Crystal & System & Method & Remark & log10 k$_{fwd}$ (k$_{fwd}$ in s⁻¹, adsorbed reactant) at 250 °C \\
\hline
amorphous SiO2 with 4.1 OH per nm² & reaction AlMe2(OiPr) → AlC4H10O* + CH3* (AlMe2(OiPr) = isopropoxodimethylaluminium), 1.45 nm² cell, gas at 10 Pa & transition-state theory on HSE06-D3(BJ)//r²SCAN+rVV10 & r2SCAN+rVV10 missed its lab check on sticking probabilities; one patch of a glass that a learned potential made; the adsorbed and transition states count from slightly different forms of the surface; the slab has a lower form; with estimated vibrations & -22.8 \\